orthorhombic NiCo3Ru [Cmcm]; SevenNet-l3i5 (machine-learned potential); transverse elastic wave velocity in the polycrystal 2.728 km/s; Debye temperature derived from elastic moduli 405.8 K
trigonal Nb6FeSn2 [P31m], As atom occupying a Sn lattice site (As_Sn), 1-in-6 replacement; HSE06; ΔE_sub -1.66 eV
monoclinic Ga8PAs6Sb [Pm], Se atom occupying an As lattice site (Se_As) (site 6 of 6), 1-in-12 replacement; r²SCAN+D3(BJ) (remark: doubtful); ΔE_sub 0.46 eV
orthorhombic YWB4 [Pbam]; r²SCAN+D3(BJ); V/N 10.5 Å³/atom
CaPd2Sn, (001) surface slab, thickness ≈ 11 Å, indices referred to the ordered cell, Mg substituted for the outermost Ca; HSE12; density of states within about 0.2 eV of the Fermi energy 0.298 states/eV per atom
tetragonal Sr2CaTcO6 [I4/m]; LDA; density of states within about 0.4 eV of the Fermi energy 0.504 states/eV per atom
tetragonal SnGe9 [I-4m2], neutral vacant Ge site (Va_Ge) (site 1 of 5), supercell of 30 atoms, under germanium-rich conditions; PET-OMat-S (machine-learned potential); energy of formation 2.36 eV
rhombohedral TlAsTe2(11-20) surface [R3m], film thickness 10.4 Å; optB88-vdW (remark: doubtful: it includes the strain energy of another functional's geometry); surface energy σ 0.39 J m-2